DFT results

compound  case  method  remark  binding energy with respect to atomic Cl (positive = exothermic binding), q = 0 → 0 [eV]  E$_{bind}$(Cl) (relative to the isolated atom, ε$_{F}$ at the VBM of GaAs, positive if exothermic) [eV]  E$_{bind}$(Cl) (isolated-atom reference, exothermic positive, E$_{F}$ at midgap of GaAs) [eV]  energy cost of removing the bound Cl as a free atom with E$_{F}$ at the conduction band edge of GaAs [eV]
Ga dangling bond with three As back-bonds plus an added Cl atom near the interface between HfO$_{2}$ and GaAs(110)  interface 2: lower (110) face of GaAs abutting HfO$_{2}$, 0.9 Å into GaAs  r2SCAN meta-GGA  one site in one model; the site was built around H, so may be tight; a lower structure may be missing; the passivant also bonds to other atoms; not checked against measurements  3.77  2.96  3.39  3.77